DFT results

Formula, Symmetry, Method, Result
Tl2SeO4, P2_12_12_1, r2SCAN, first-neighbor distance r(Se–O) 1.65 Å; first-neighbor distance r(Tl–O) 2.68 Å
Ra3MnO5, I4/mcm, r2SCAN+U, mean atoms-in-molecules (AIM) basin volume for Ra 26.8 Å³; mean atoms-in-molecules (AIM) basin volume for Mn 8.8 Å³; mean atoms-in-molecules (AIM) basin volume for O 15.9 Å³